Formula  System  Method  Remark  Result
zinc blende Ga0.75Sc0.25N doped with 16.7% Lu on the cation sites  stress-free, Ga28Sc12Lu8N48 SQS supercell, one configuration  PBEsol  not checked against measurements  relative energy with respect to the wurtzite phase 67.1 meV per formula unit
gaseous BCl2(AsH3)⁺  singlet, cation of: (arsine)dichloroboron  ωB97X-D3(BJ)  -  energy of zero-point vibrations 0.880 eV; ω_min (harmonic) 3 cm^-1; highest harmonic frequency 2416 cm^-1